Calculated properties

Mn2Co2GaGe (manganese cobalt gallium germanide) in Pmc2_1, #26 / r²SCAN / formation energy from the elements: -0.2 eV atom⁻¹
LaMnGe3 in P63/mmc / r²SCAN / average QTAIM atomic volume of La: 21.5 Å^3 / average QTAIM atomic volume of Mn: 12.8 Å^3 / average QTAIM atomic volume of Ge: 22.1 Å^3
Ba2HfS4 in I4/mmm / r2SCAN+rVV10 / in-plane (ab) electron effective mass: 0.19 m_0
Sc-Mg-Ga compound Sc3MgGa12 in P4/mmm, #123 / r²SCAN / interband imaginary permittivity ε″ at 0.5 eV: 87 / interband imaginary permittivity ε″ at 0.75 eV: 50 / interband imaginary permittivity ε″ at 1 eV: 46 / interband imaginary permittivity ε″ at 1.25 eV: 49 / interband imaginary permittivity ε″ at 1.5 eV: 46 / interband imaginary permittivity ε″ at 2 eV: 35
Ra2La3Cu2AmO10 in Amm2, #38 / r2SCAN+U / nearest-neighbour Cu–O distance: 1.95 Å / nearest-neighbour Am–O distance: 2.33 Å / nearest-neighbour La–O distance: 2.39 Å / nearest-neighbour Ra–O distance: 2.95 Å
Cr-Rh-Pt compound Cr4Rh4Pt5 in I4/m, #87 / r²SCAN / V/N: 14 Å3/atom
Sc-Ag-In compound ScAgIn in P6_3/mmc, #194 / r²SCAN / d ln M/d ln V: 0.16 / bulk modulus B: 79.2 GPa
Li2ZnSiSe4 in Pc, #7 / r2SCAN shifted to the HSE06 gap / long-wavelength refractive index: 2.26 / high-frequency dielectric constant: 5.09 / refractive index n (λ = 589 nm): 2.36 / long-wavelength refractive-index anisotropy: 0.021 / birefringence Δn at 589 nm: 0.027 / constringence: 17